{"compound": "Li₂AuTl", "space_group": "F4̄3m", "method": "PW91", "density of electronic states g(E) within roughly 0.2 eV on either side of the Fermi level [states/eV per atom]": 0.318, "mean Fermi velocity ⟨v_F⟩ [10⁵ m/s]": 9.883}
{"compound": "alpha-LiH2N", "space_group": "I-4", "system": "-4.5% biaxial strain in the (110) plane, other dimensions held", "method": "r2SCAN", "elastic strain energy [meV/atom]": 8.268, "mean in-plane stress (negative in compression) [GPa]": -4.158}
{"compound": "Cd₃PbS₃Se", "space_group": "P3m1", "system": "in the Cd₃HgS₃Se lattice", "method": "PBEsol", "effective mass of electrons [m_0]": 0.26}
{"compound": "CdHgS₂", "space_group": "P4̄m2", "method": "Stillinger-Weber (force field)", "atomic volume [Å³ per atom]": 25.0}